Computed values

zincite (zinc oxide), sodium–copper complex (Na_Zn–Cu_Zn), charge -1, Cs symmetry, atom: the defect's Na, with 4 O as neighbours by RPBE at r²SCAN's lattice -> largest wavenumber from the one-atom partial Hessian (rest of the lattice frozen) 291 cm⁻¹
the gas-phase dissociative electron attachment e⁻ + IrCp(NCMe) → Ir(NCMe)⁻ (rearranged) + Cp, NCMe: acetonitrile by ωB97M-V//ωB97X-D3(BJ) (remark: not checked against measurements; a ground state's spin is unsure) -> thermochemical reaction threshold ΔE(0 K) 3.68 eV
Si (Fd-3m), Pd on Si's site at the perfect 60° dislocation, Burgers vector 1/2⟨110⟩, line along ⟨110⟩, glide plane (111), core structure: glide set, with a 5/7 ring and its core atoms paired along the line, one defect per 15.4 Å of line by r2SCAN meta-GGA -> Pd nearest-neighbour distance at the dislocation core (q = 0) 2.33 angstrom, Loewdin partial charge of the palladium atom at the dislocation core, for overall defect charge 0 0.36 e, separation between the most favourable binding site and the centre of the dislocation core in charge state 0 2.6 angstrom, excess Voronoi volume of its most stable site in the clean dislocation core, for charge state 0 -0.3 %
reduced-density amorphous InGaZnO4 (ρ = 5.24 g cm⁻³), O atom (neighbours Ga at 1.80 Å (which has 4 O), In at 2.06 Å (5 O), Zn at 2.19 Å (5 O)), quenched structure 5, no defects, broadening of 1 eV, energy axis shifted so the ZnO peak matches experiment by r²SCAN with a full core hole (remark: not checked against measurements; a learned potential made the glass) -> O K-edge σ_abs at peak 1 of 3 1.01 Mb, X-ray absorption cross-section σ at the 2nd of 3 O K-edge peaks 0.78 Mb, O K-edge XANES intensity at the top of peak 3 of 3 (as a cross section) 0.50 Mb
antimony telluride, Te primary knock-on atom (PKA), Bi2Te3-type, 3 Sb nearest neighbours, 140 atoms, 0 K, lattice fixed at r2SCAN+rVV10, PKA launched about 3° off [10-10], 64° away from a bonded neighbour, passing 1.8 Å from the Sb atom lying 4.9 Å ahead, one run with an 8.29 eV PKA by r²SCAN molecular dynamics -> displacement of the primary knock-on atom from its lattice site at 79.27 fs 2.39 angstrom, displacement of the primary knock-on atom from its lattice site at 120.41 fs 2.97 angstrom, displacement of the primary knock-on atom from its lattice site at 180.41 fs 3.41 angstrom, displacement of the primary knock-on atom from its lattice site at 262.91 fs 3.74 angstrom, displacement of the primary knock-on atom from its lattice site at 397.91 fs 3.94 angstrom, displacement of the primary knock-on atom from its lattice site at 592.91 fs 3.63 angstrom
tungsten diselenide, W primary knock-on atom (PKA), 2H polytype, bonded to 6 Se, 150-atom cell at 0 K, r2SCAN+rVV10 lattice, recoil about 3° off [10-10] and 65° from a bonded neighbour, impact parameter 1.5 Å to the W atom 2.9 Å ahead, single trajectory at 29.7 eV recoil energy by r²SCAN molecular dynamics -> number of selenium vacancies remaining 0.00, number of tungsten vacancies remaining 1, number of displaced atoms remaining (interstitial, off-site or antisite) 2, number of atoms that replaced another atom of the same element 0.00, final displacement of the primary knock-on atom 2.8 angstrom
Ru(10-10) with a terrace F coverage of 1.1 nm⁻², etch step *RuO2 + *F → RuO2F(g) (the Ru is an adatom, and takes F from the terrace), simulation cell with a 0.92 nm² cross-section parallel to the surface by r²SCAN+rVV10 (remark: its electronic state is in doubt; r2SCAN+rVV10's magnetism here may be an artefact) -> net Bader charge on the reacting F atom at the saddle point -0.63 e
single As vacancy near where HfO2 meets the Ga-terminated (001) face of GaAs, interface 1 (HfO2 on the upper cation-terminated (001) face of GaAs), 1.8 Å into GaAs, bonded to 4 Ga by HSE06 hybrid DFT (remark: one site in one model; a metastable level; this method missed its lab check) -> ε(+3/+2) − E_VBM, GaAs 0.36 eV, trap depth below the GaAs conduction band edge, +3/+2 transition 0.89 eV, trap energy ET − EV for the +3/+2 transition, with respect to the a-HfO2 valence band 2.53 eV, conduction band minimum of amorphous HfO2 minus the (+3/+2) charge transition level 3.02 eV
HfO2(001) (monoclinic, clean surface), C atom (bonded to 3 H and N; one of 2 alike) of intact adsorbed HNMe2, coverage = 0.95/nm2 by HSE06 ΔSCF on r²SCAN+rVV10 geometries (remark: its lab check passed, but had no case like this; the surface is metastable, as it has a lower form) -> C 1s BE (vs. E_vac of the adsorbate-free surface, one-point calibration to experiment) 291.59 eV
Ti_Al substitutional defect at the coincidence-site interface of RuAl(110) and Ta-terminated WC-structured TaN(0001), most favorable segregation site, 1 solute per 1.51 nm², supercell with 6:10 surface cells, rotation angle 24.7°, in-plane strains in TaN of 1.6% and -0.5% by r2SCAN meta-GGA (remark: an idealized interface, with no sites tried inside the TaN) -> shortest Ti–Ru interatomic distance involving the solute 2.57 angstrom, shortest Ti–Al interatomic distance involving the solute 2.88 angstrom, net Bader charge of the Ti solute 1.48 e, Voronoi atomic volume of segregated Ti 14.0 Å^3
AlN(0001), with three F for every four top Al atoms, surface Al atom (bonded to 3 N and F; 1.8 Å below the adsorbate-free surface's top heavy atom; one of 2 alike) beside intact adsorbed H2S, coverage 1.00 per nm² by HSE06 ΔSCF on r²SCAN+rVV10 geometries (remark: its lab check passed, but had no case like this; the slab has an unscreened polarization field; the slab's own field lowers the top's lines by roughly 0.55 eV against the substrate's; its calibration, in a metal, may not carry over; a bond of the surface opens) -> Al 2p3/2 BE (vs. E_vac of the adsorbate-free surface, one-point calibration to experiment) 80.99 eV
(001)-oriented polar orthorhombic Hf0.5Zr0.5O2 (space group Pca2_1) between short-circuited (110)-oriented tungsten electrodes, 8 cation planes thick, ordered alloy, bcc W strained to fit the film, abrupt single-domain model, polarization counted from cubic fluorite, with Mg in place of all the outermost cations and 1 O removed for each outermost cation at its top interface, polarized toward the top interface by LDA on r²SCAN+rVV10 geometries (remark: the same calculation in HSE06 missed its lab check; the film became distorted at an interface) -> Schottky barrier for electrons ΦBn (P away from the contact) 1.31 eV, φBn at the interface where P points from the film into the electrode 1.96 eV, hole barrier height for polarization directed away from the interface 2.69 eV, hole Schottky barrier height with polarization pointing toward the interface 2.04 eV
H-terminated Si0.75Ge0.25(001)-(2×1) apart from the reaction site, pseudomorphically strained to Si (−1.0%), reaction Cl* + H* → HCl(g) (recombinative desorption) at neighbouring atoms of two dimers in one row (Si-Cl and Ge-H), cell cross-section 2.36 nm² parallel to the surface by HSE06-D3(BJ)//r²SCAN+rVV10 (remark: not checked against measurements; one random arrangement of the alloy) -> E_rxn to fully separated products 2.92 eV, E_rxn, adsorbed final state, no desorption 2.67 eV, E_des (product) 0.25 eV
corundum (alumina), yttrium–lanthanum complex (Y_Al–La_Al), charge -1, spin 1/2, about C1 symmetry, nucleus: Al with 6 O at 1.83 to 2.01 Å, 2.98 Å from the atom with the most spin by r²SCAN on HSE06 geometries (remark: the isotropic part lacks core polarization) -> a_iso(²⁷Al) 19.3 MHz, b(²⁷Al) = (A∥ − A_iso)/2 0.39 MHz
hydrolytic cleavage of Si(CH3)2(OH)-OSi(OH)3 (model cluster for low-k SiOCH) at its Si–O bond with the aid of NH3 in aqueous medium, with 3 extra explicit water molecules and 1 M etchant, via an associative route by PBE0-D3(BJ)/SMD//B3LYP-D4 (remark: this method missed its lab check) -> Gibbs energy of activation at 25 °C taken as the largest increase from the reactants or any preceding minimum 87.9 kJ/mol, log₁₀(k_TST/s⁻¹) per bond (25 °C, [etchant] = 1 M) -2.6
one F atom on unsupported monolayer graphene containing a six-atom ring vacancy with substitutional N at its 6 edge sites by r²SCAN+rVV10 -> ZPE correction to the sheet-crossing activation energy from the adsorbed state -0.05 eV
zinc blende Zn0.67Mg0.33O doped with 16.7% Ca on the cation sites, zero external stress, random alloy modelled by one Zn24Mg16Ca8O48 SQS by r²SCAN+rVV10 -> cell volume normalized per cation site 24.99 Å^3
iron monoaluminide (Pm-3m), decohesion between adjacent (211) planes, cleavage across an interplanar gap of 1.16 Å, exposing Fe and Al atoms on each side by r2SCAN meta-GGA (remark: a lower, probably false magnetic state was set aside) -> number of broken bonds per unit area 81.0 per nm², P-wave modulus perpendicular to the plane 387 GPa
first transition state in the aqueous cleavage of the Ge-Ge bond of Ge(OH)2F-GeH3 (a cluster model of germanium) by HF, 3 further explicit waters, etchant at 1 mol/L, associative path; at this point: Ge-F forms and 2 H transfers by B3LYP-D4/C-PCM -> internuclear distance of the scissile Ge–Ge bond to the leaving group 2.429 angstrom, magnitude of the imaginary vibrational frequency 120 cm⁻¹, forming Ge–F bond distance 2.212 angstrom, angle θ between the incipient bond and the bond to the leaving group (LG) 83 °
hafnium disilicide (Cmcm), unsupported (001) film with a thickness of 1.09 nm, made, 6 atomic layers thick, [1-10] transport direction, T = 300 K by r2SCAN meta-GGA (remark: not checked against measurements) -> width-normalized ballistic conductance at ΔEF = -0.2 eV 5.05 G₀/nm, width-normalized ballistic conductance at ΔEF = -0.1 eV 4.44 G₀/nm, width-normalized ballistic conductance at ΔEF = +0.1 eV 4.02 G₀/nm, width-normalized ballistic conductance at ΔEF = +0.2 eV 3.73 G₀/nm
bare Mo(110) surface, N atom (bonded to H and 2 C, and to Mo of the surface) of intact adsorbed HNEt2, coverage = 0.89/nm2 by RPBE ΔSCF on r²SCAN+rVV10 geometries (remark: its lab check passed, but had no case like this) -> EB(N 1s) (EF = 0, calibrated to one experimental line) 399.85 eV
interstitial O near the interface of orthorhombic Hf0.5Zr0.5O2(100) on amorphous SiO2, 5.6 Å into the orthorhombic Hf0.5Zr0.5O2 from interface 2, bonded to 2 Hf + 1 O at charge 0, bonded to 2 Hf + 1 Zr at charge -2 by HISS (remark: one site in one model; the same calculation in HSE06 missed its lab check) -> effective U for charge state -1 -1.30 eV
a-InGaZnO (In:Ga:Zn = 2:1:3), In atom (with a share of the trapped electrons; neighbours O at 2.20, 2.23, 2.26 and 2.45 Å; nearest metal Zn at 2.65 Å; 3.23 Å from the defect) at interstitial H (charge -1; as a hydroxyl; nearest metals Zn at 2.5 Å, Zn at 2.6 Å, In at 2.8 Å, Ga at 3.0 Å and In at 3.2 Å) by LAK ΔSCF on r²SCAN geometries (remark: not checked against measurements; a learned potential made the glass; it may ionize in a larger cell; metals trap two of the electrons, and in HSE06 such forms are almost never as stable as charge +1; includes a lasting rearrangement of the glass; without the cell's charged background, about 0.2 eV higher per unit of positive charge) -> In 3d core-level binding energy shift relative to the In average in the defect-free film -0.65 eV
monoclinic ZrO2 (P21/c), Ca on Zr's site next to Ta on Zr's site, charge 0, spin 1/2, about C1 symmetry, nucleus: O with 2 Zr at 2.01 Å and 1 Ca at 2.31 Å, 2.89 Å from the atom with the most spin by r²SCAN on HSE06 geometries (remark: this charge is never the stable one; in a test radical the isotropic part was over 25% off the all-electron value) -> ¹⁷O isotropic hyperfine coupling constant -5.96 MHz, ¹⁷O dipolar hyperfine coupling T (A∥ = a_iso + 2T) -6.67 MHz